Relaxed structures from a DFT study of Au on Si's site at the 90° Shockley partial in Si (Fd-3m)

They can include metastable forms and reference structures, such as a clean host or a free molecule. Learned potentials proposed many of the starting structures, and made any amorphous part.

The defect in the dipole's cell (AuSi575, net moment 1 μB), relaxed in r2SCAN:
576
Lattice="18.8433 -18.9121 -0.0004 21.0148 18.9121 -0.0003 0 0 15.3992" pbc="T T T"
Si 16.449 -12.99 0.046
Si 23.08 -12.994 0.044
Si 18.665 -12.204 0.038
Si 25.254 -12.162 0.037
Si 11.929 -9.844 0.033
Si 14.168 -9.045 -0.001
Si 7.475 -6.652 0.05
Si 9.706 -5.784 0.046
Si 26.256 9.059 0.001
Si 28.495 9.861 0.032
Si 15.149 12.197 0.006
Si 21.751 12.213 0.033
Si 17.329 13.012 0.028
Si 23.966 12.999 0.045
Si 21.003 -16.152 0.098
Si 16.544 -15.351 0.087
Si 9.696 -3.369 0.066
Si 31.759 -2.85 0.102
Si 5.063 -2.747 0.105
Si 35.343 2.761 0.099
Si 8.649 2.896 0.127
Si 30.709 3.405 0.092
Si 4.337 3.566 0.1
Si 30.71 5.815 0.056
Si 32.946 6.669 0.051
Si 17.218 15.366 0.078
Si 23.866 15.359 0.086
Si 19.4 16.165 0.083
Si 37.891 -0.395 0.156
Si 2.475 0.403 0.187
Si 35.603 0.396 0.2
Si 4.734 -0.392 0.258
Si 9.094 0.619 0.531
Si 31.288 -0.586 0.592
Si 11.365 0.629 1.422
Si 29.036 -0.619 1.5
Si 15.752 -0.393 1.69
Si 24.664 0.407 1.727
Si 26.365 -5.933 1.849
Si 26.423 -3.596 1.817
Si 13.151 -3.47 1.823
Si 19.899 -3.541 1.831
Si 28.634 -2.908 1.801
Si 15.452 -2.739 1.818
Si 22.134 -2.737 1.825
Si 22.409 -0.386 1.771
Si 18.016 0.396 1.755
Si 18.291 2.746 1.815
Si 24.971 2.753 1.834
Si 11.779 2.911 1.782
Si 20.528 3.55 1.829
Si 27.268 3.493 1.847
Si 13.994 3.597 1.801
Si 14.054 5.936 1.839
Si 15.293 -9.835 1.929
Si 21.943 -9.847 1.918
Si 28.52 -9.802 1.866
Si 17.525 -9.053 1.917
Si 24.139 -9.043 1.908
Si 30.738 -6.795 1.863
Si 17.558 -6.69 1.876
Si 24.16 -6.7 1.869
Si 32.91 -5.97 1.949
Si 13.086 -5.85 1.878
Si 19.791 -5.9 1.868
Si 20.634 5.909 1.865
Si 27.336 5.872 1.891
Si 16.258 6.711 1.857
Si 22.867 6.7 1.878
Si 9.686 6.795 1.86
Si 16.276 9.058 1.89
Si 22.899 9.064 1.915
Si 11.904 9.803 1.865
Si 25.13 9.849 1.93
Si 18.474 9.858 1.909
Si 18.433 12.213 1.947
Si 17.686 -16.142 2.016
Si 19.885 -15.351 2.014
Si 13.089 -13.011 1.981
Si 19.781 -12.995 1.968
Si 15.316 -12.206 1.966
Si 21.98 -12.201 1.962
Si 10.814 -9.02 1.959
Si 10.827 -6.615 1.96
Si 6.317 -5.884 1.98
Si 32.845 -3.636 2.007
Si 6.244 -3.512 2.016
Si 34.977 -2.753 2.022
Si 8.466 -2.648 2.027
Si 31.954 2.669 2.04
Si 5.438 2.768 2.034
Si 34.175 3.529 2.017
Si 7.567 3.658 2.039
Si 7.507 5.989 1.967
Si 29.592 6.643 1.97
Si 29.607 9.044 1.963
Si 25.106 12.22 1.964
Si 20.632 13.006 1.96
Si 20.523 15.362 2.002
Si 22.722 16.153 2.014
Si 1.387 -0.401 2.092
Si 38.981 0.406 2.078
Si 34.604 -0.406 2.19
Si 5.807 0.422 2.203
Si 8.087 -0.31 2.389
Si 32.332 0.336 2.422
Si 12.38 -0.302 3.418
Si 28.038 0.318 3.477
Si 25.748 -0.397 3.622
Si 14.677 0.407 3.592
Si 29.646 -3.752 3.743
Si 25.421 -2.742 3.733
Si 12.027 -2.643 3.74
Si 19.086 -0.397 3.692
Si 21.34 0.411 3.701
Si 15.002 2.751 3.718
Si 17.225 3.541 3.742
Si 10.774 3.756 3.734
Si 18.637 -9.841 3.847
Si 25.224 -9.828 3.837
Si 27.421 -9.054 3.793
Si 14.168 -9.044 3.849
Si 20.852 -9.049 3.838
Si 14.198 -6.664 3.808
Si 20.883 -6.69 3.798
Si 27.424 -6.734 3.776
Si 29.642 -6.056 3.774
Si 16.453 -5.899 3.796
Si 23.097 -5.888 3.789
Si 16.553 -3.536 3.751
Si 23.2 -3.532 3.752
Si 18.814 -2.749 3.752
Si 28.397 2.662 3.761
Si 21.611 2.762 3.755
Si 23.872 3.551 3.764
Si 17.325 5.899 3.778
Si 23.971 5.914 3.802
Si 10.78 6.06 3.772
Si 13 6.737 3.771
Si 19.541 6.699 3.794
Si 26.224 6.682 3.819
Si 13.003 9.056 3.79
Si 19.571 9.058 3.829
Si 15.198 9.837 3.824
Si 21.786 9.851 3.843
Si 21.004 -16.152 3.945
Si 16.554 -15.346 3.936
Si 16.455 -12.986 3.895
Si 23.081 -12.993 3.893
Si 18.67 -12.201 3.888
Si 25.254 -12.162 3.886
Si 11.929 -9.844 3.883
Si 7.473 -6.649 3.902
Si 9.705 -5.783 3.897
Si 9.696 -3.368 3.917
Si 30.727 3.388 3.93
Si 4.338 3.566 3.948
Si 30.717 5.804 3.902
Si 32.948 6.669 3.901
Si 26.254 9.062 3.854
Si 28.493 9.865 3.887
Si 15.167 12.171 3.865
Si 21.751 12.211 3.879
Si 17.34 13.002 3.881
Si 23.966 12.999 3.892
Si 17.24 15.355 3.932
Si 23.867 15.359 3.932
Si 19.416 16.163 3.938
Si 31.772 -2.882 3.954
Si 5.064 -2.747 3.951
Si 37.945 -0.392 4.026
Si 2.475 0.402 4.021
Si 35.357 2.762 3.951
Si 8.648 2.895 3.977
Si 4.734 -0.392 4.098
Si 35.69 0.406 4.082
Si 31.33 -0.609 4.394
Si 9.091 0.617 4.381
Si 29.071 -0.618 5.317
Si 11.362 0.628 5.273
Si 15.753 -0.393 5.545
Si 28.646 -2.903 5.643
Si 22.423 -0.385 5.619
Si 18.017 0.398 5.613
Si 24.685 0.406 5.572
Si 11.778 2.909 5.633
Si 28.52 -9.802 5.714
Si 30.738 -6.791 5.707
Si 17.56 -6.689 5.725
Si 24.164 -6.695 5.718
Si 13.086 -5.85 5.729
Si 19.793 -5.899 5.718
Si 26.369 -5.927 5.696
Si 26.432 -3.589 5.662
Si 13.151 -3.47 5.674
Si 19.901 -3.539 5.68
Si 15.452 -2.738 5.67
Si 22.136 -2.734 5.673
Si 18.29 2.748 5.668
Si 24.978 2.752 5.682
Si 27.278 3.487 5.693
Si 13.993 3.595 5.652
Si 20.527 3.551 5.685
Si 14.055 5.933 5.691
Si 20.632 5.911 5.718
Si 27.34 5.867 5.739
Si 16.261 6.701 5.709
Si 22.865 6.701 5.732
Si 9.685 6.794 5.709
Si 16.283 9.044 5.743
Si 11.903 9.805 5.712
Si 13.092 -13.013 5.83
Si 19.787 -12.991 5.818
Si 15.319 -12.206 5.815
Si 21.984 -12.198 5.812
Si 15.295 -9.835 5.778
Si 21.946 -9.844 5.767
Si 17.526 -9.052 5.767
Si 10.814 -9.021 5.809
Si 24.142 -9.039 5.757
Si 10.827 -6.616 5.81
Si 32.918 -5.987 5.797
Si 6.314 -5.881 5.831
Si 7.506 5.989 5.817
Si 29.598 6.633 5.817
Si 29.61 9.039 5.812
Si 22.897 9.065 5.767
Si 25.128 9.85 5.782
Si 18.479 9.851 5.759
Si 18.444 12.204 5.797
Si 25.103 12.221 5.815
Si 20.64 13.001 5.81
Si 17.698 -16.139 5.866
Si 19.893 -15.347 5.864
Si 32.863 -3.657 5.854
Si 6.24 -3.51 5.867
Si 34.99 -2.761 5.867
Si 8.463 -2.647 5.877
Si 1.423 -0.399 5.945
Si 39.04 0.415 5.931
Si 31.964 2.658 5.884
Si 5.435 2.767 5.884
Si 34.183 3.527 5.865
Si 7.565 3.657 5.888
Si 20.537 15.356 5.853
Si 22.733 16.152 5.865
Si 34.633 -0.412 6.03
Si 5.796 0.42 6.053
Si 8.08 -0.31 6.239
Si 32.357 0.32 6.231
Si 12.377 -0.303 7.268
Si 28.073 0.315 7.319
Si 14.672 0.407 7.443
Si 19.102 -0.397 7.546
Si 25.777 -0.397 7.466
Si 27.421 -9.053 7.641
Si 20.886 -6.688 7.647
Si 27.425 -6.733 7.623
Si 29.643 -6.054 7.62
Si 16.454 -5.899 7.646
Si 23.1 -5.886 7.638
Si 29.654 -3.75 7.587
Si 16.556 -3.535 7.602
Si 23.204 -3.529 7.599
Si 18.819 -2.747 7.603
Si 25.425 -2.738 7.577
Si 12.025 -2.644 7.59
Si 21.365 0.407 7.558
Si 28.41 2.66 7.606
Si 15.001 2.75 7.57
Si 21.619 2.76 7.607
Si 17.223 3.542 7.596
Si 23.882 3.545 7.616
Si 10.773 3.756 7.583
Si 17.325 5.899 7.634
Si 10.779 6.061 7.622
Si 12.998 6.74 7.621
Si 19.54 6.701 7.647
Si 13.001 9.06 7.64
Si 16.459 -12.984 7.744
Si 23.081 -12.993 7.743
Si 18.673 -12.198 7.737
Si 25.254 -12.161 7.736
Si 11.931 -9.845 7.732
Si 18.64 -9.839 7.696
Si 25.225 -9.827 7.687
Si 14.17 -9.045 7.699
Si 20.854 -9.047 7.687
Si 14.199 -6.663 7.658
Si 7.473 -6.649 7.75
Si 9.704 -5.783 7.746
Si 23.975 5.909 7.653
Si 26.229 6.676 7.669
Si 32.951 6.667 7.75
Si 19.57 9.059 7.683
Si 26.255 9.058 7.703
Si 15.201 9.826 7.673
Si 21.785 9.852 7.696
Si 28.493 9.865 7.733
Si 15.175 12.157 7.711
Si 21.751 12.212 7.734
Si 17.347 12.993 7.727
Si 23.966 13 7.746
Si 21.004 -16.152 7.799
Si 16.561 -15.343 7.785
Si 9.694 -3.367 7.766
Si 31.786 -2.896 7.785
Si 5.063 -2.746 7.806
Si 35.369 2.762 7.795
Si 8.646 2.896 7.826
Si 30.741 3.376 7.78
Si 4.337 3.567 7.8
Si 30.723 5.795 7.751
Si 17.253 15.343 7.774
Si 23.867 15.36 7.787
Si 19.426 16.159 7.783
Si 37.983 -0.392 7.856
Si 2.475 0.403 7.889
Si 35.749 0.411 7.895
Si 4.733 -0.391 7.959
Si 31.384 -0.618 8.215
Si 9.088 0.618 8.231
Si 11.36 0.628 9.122
Si 29.129 -0.618 9.157
Si 15.751 -0.393 9.392
Si 24.741 0.395 9.439
Si 26.37 -5.925 9.542
Si 26.434 -3.587 9.504
Si 13.151 -3.47 9.523
Si 19.908 -3.538 9.531
Si 28.644 -2.892 9.481
Si 15.452 -2.738 9.519
Si 22.147 -2.735 9.525
Si 22.458 -0.388 9.478
Si 18.015 0.397 9.458
Si 18.291 2.747 9.517
Si 24.993 2.747 9.536
Si 11.776 2.91 9.483
Si 27.293 3.476 9.546
Si 13.992 3.596 9.502
Si 20.528 3.551 9.532
Si 14.053 5.936 9.541
Si 15.295 -9.836 9.627
Si 21.946 -9.845 9.617
Si 28.519 -9.8 9.563
Si 17.527 -9.052 9.616
Si 24.142 -9.039 9.607
Si 30.734 -6.781 9.559
Si 17.562 -6.689 9.575
Si 24.165 -6.695 9.567
Si 32.924 -6.002 9.638
Si 13.086 -5.85 9.578
Si 19.795 -5.898 9.568
Si 20.633 5.91 9.568
Si 27.346 5.861 9.589
Si 16.258 6.707 9.564
Si 22.867 6.7 9.58
Si 9.685 6.796 9.559
Si 16.279 9.052 9.602
Si 22.898 9.064 9.617
Si 11.901 9.812 9.563
Si 25.13 9.849 9.631
Si 18.476 9.855 9.613
Si 17.69 -16.142 9.72
Si 19.888 -15.35 9.716
Si 13.094 -13.018 9.677
Si 19.784 -12.994 9.669
Si 15.319 -12.208 9.664
Si 21.982 -12.199 9.662
Si 10.815 -9.019 9.657
Si 10.827 -6.615 9.658
Si 6.316 -5.883 9.681
Si 32.871 -3.675 9.684
Si 6.242 -3.511 9.718
Si 35.002 -2.773 9.702
Si 8.464 -2.647 9.728
Si 31.982 2.618 9.728
Si 5.436 2.768 9.735
Si 34.185 3.518 9.71
Si 7.566 3.658 9.739
Si 7.506 5.99 9.667
Si 29.599 6.64 9.657
Si 29.61 9.042 9.656
Si 18.438 12.209 9.654
Si 25.104 12.221 9.666
Si 20.635 13.004 9.665
Si 20.529 15.36 9.709
Si 22.727 16.154 9.72
Si 1.401 -0.399 9.809
Si 34.719 -0.417 9.824
Si 39.004 0.408 9.804
Si 5.802 0.422 9.908
Si 32.486 0.267 10.03
Si 8.083 -0.31 10.091
Si 12.377 -0.302 11.117
Si 28.201 0.293 11.216
Si 25.848 -0.417 11.34
Si 14.673 0.407 11.29
Si 29.631 -3.724 11.438
Si 16.556 -3.536 11.45
Si 25.443 -2.75 11.435
Si 18.819 -2.748 11.45
Si 12.026 -2.644 11.439
Si 19.096 -0.398 11.388
Si 21.356 0.408 11.394
Si 15.001 2.751 11.418
Si 17.223 3.542 11.444
Si 10.774 3.758 11.434
Si 18.637 -9.842 11.546
Si 25.224 -9.827 11.536
Si 14.171 -9.042 11.548
Si 20.852 -9.049 11.537
Si 27.421 -9.05 11.49
Si 14.201 -6.662 11.507
Si 20.887 -6.69 11.497
Si 27.422 -6.729 11.472
Si 29.638 -6.038 11.471
Si 16.455 -5.898 11.495
Si 23.103 -5.889 11.489
Si 23.214 -3.531 11.451
Si 28.433 2.657 11.465
Si 21.619 2.76 11.453
Si 23.882 3.546 11.46
Si 17.325 5.899 11.483
Si 23.976 5.91 11.5
Si 10.779 6.063 11.472
Si 12.998 6.742 11.47
Si 19.54 6.701 11.496
Si 26.23 6.677 11.515
Si 12.999 9.063 11.489
Si 19.57 9.06 11.534
Si 15.194 9.843 11.532
Si 21.785 9.852 11.546
Si 21.003 -16.152 11.65
Si 16.549 -15.351 11.638
Si 16.451 -12.99 11.596
Si 23.081 -12.993 11.593
Si 18.668 -12.203 11.588
Si 25.254 -12.16 11.585
Si 11.933 -9.841 11.58
Si 7.474 -6.651 11.6
Si 9.705 -5.784 11.595
Si 9.695 -3.368 11.616
Si 31.759 -2.869 11.55
Si 30.748 3.399 11.603
Si 4.337 3.567 11.65
Si 30.727 5.811 11.586
Si 32.954 6.675 11.594
Si 26.256 9.059 11.551
Si 28.495 9.862 11.582
Si 15.16 12.18 11.575
Si 21.751 12.212 11.584
Si 17.337 13.004 11.585
Si 23.966 13 11.595
Si 17.233 15.357 11.634
Si 23.866 15.36 11.638
Si 19.411 16.164 11.642
Si 5.063 -2.747 11.656
Si 37.927 -0.393 11.741
Si 2.474 0.403 11.74
Si 35.35 2.755 11.65
Si 8.647 2.897 11.676
Si 4.733 -0.392 11.808
Si 35.659 0.396 11.793
Au 31.241 -0.506 11.975
Si 9.091 0.619 12.081
Si 11.362 0.629 12.972
Si 29.093 -0.642 13.191
Si 15.751 -0.394 13.24
Si 22.438 -0.388 13.308
Si 18.016 0.397 13.304
Si 24.711 0.398 13.258
Si 11.778 2.911 13.332
Si 28.518 -9.797 13.413
Si 30.726 -6.78 13.404
Si 17.56 -6.69 13.425
Si 24.158 -6.706 13.419
Si 13.086 -5.851 13.427
Si 19.794 -5.9 13.417
Si 26.361 -5.942 13.399
Si 26.423 -3.611 13.373
Si 13.151 -3.47 13.372
Si 19.905 -3.54 13.378
Si 28.629 -2.919 13.371
Si 15.453 -2.739 13.368
Si 22.144 -2.736 13.37
Si 18.291 2.746 13.365
Si 24.987 2.747 13.378
Si 27.286 3.483 13.387
Si 13.993 3.597 13.351
Si 20.528 3.55 13.379
Si 14.054 5.936 13.39
Si 20.634 5.91 13.416
Si 27.344 5.865 13.435
Si 16.258 6.707 13.412
Si 22.867 6.701 13.428
Si 9.685 6.798 13.408
Si 16.278 9.053 13.45
Si 11.9 9.813 13.41
Si 13.084 -13.012 13.527
Si 19.781 -12.996 13.519
Si 15.313 -12.209 13.515
Si 21.979 -12.203 13.512
Si 15.292 -9.836 13.478
Si 21.942 -9.85 13.467
Si 17.525 -9.054 13.466
Si 10.815 -9.021 13.507
Si 24.138 -9.047 13.458
Si 10.828 -6.616 13.508
Si 6.317 -5.884 13.53
Si 32.888 -5.936 13.484
Si 32.807 -3.58 13.524
Si 7.507 5.99 13.517
Si 29.601 6.633 13.506
Si 29.611 9.037 13.507
Si 22.899 9.064 13.466
Si 25.13 9.849 13.479
Si 18.475 9.857 13.462
Si 18.435 12.211 13.503
Si 25.105 12.22 13.514
Si 20.634 13.004 13.514
Si 17.688 -16.142 13.57
Si 19.886 -15.351 13.566
Si 6.243 -3.512 13.567
Si 34.958 -2.746 13.557
Si 8.464 -2.647 13.577
Si 31.926 2.71 13.59
Si 5.437 2.768 13.585
Si 34.172 3.525 13.564
Si 7.567 3.659 13.589
Si 20.526 15.36 13.558
Si 22.724 16.152 13.569
Si 1.401 -0.4 13.657
Si 34.48 -0.417 13.693
Si 39.005 0.41 13.652
Si 5.803 0.421 13.757
Si 8.085 -0.31 13.94
Si 32.154 0.383 13.992
Si 12.379 -0.303 14.966
Si 28.003 0.323 15.063
Si 14.674 0.407 15.139
Si 19.095 -0.398 15.235
Si 25.729 -0.406 15.188
Si 21.354 0.408 15.239
Si 27.421 -9.054 15.343
Si 20.881 -6.693 15.348
Si 27.423 -6.735 15.328
Si 29.644 -6.06 15.331
Si 16.454 -5.899 15.344
Si 23.095 -5.892 15.339
Si 29.647 -3.758 15.305
Si 16.555 -3.536 15.299
Si 23.196 -3.536 15.303
Si 25.417 -2.752 15.285
Si 18.818 -2.749 15.298
Si 12.027 -2.644 15.289
Si 28.387 2.667 15.319
Si 15.001 2.751 15.267
Si 21.617 2.76 15.3
Si 17.224 3.541 15.293
Si 23.879 3.546 15.306
Si 10.775 3.758 15.283
Si 17.325 5.898 15.331
Si 23.975 5.91 15.348
Si 10.78 6.064 15.321
Si 12.999 6.742 15.318
Si 19.541 6.7 15.344
Si 12.999 9.063 15.336
Si 18.635 -9.843 15.396
Si 25.224 -9.829 15.387
Si 20.85 -9.052 15.387
Si 14.199 -6.664 15.357
Si 26.229 6.678 15.364
Si 19.57 9.059 15.381
Si 15.189 9.855 15.369
Si 21.785 9.852 15.394
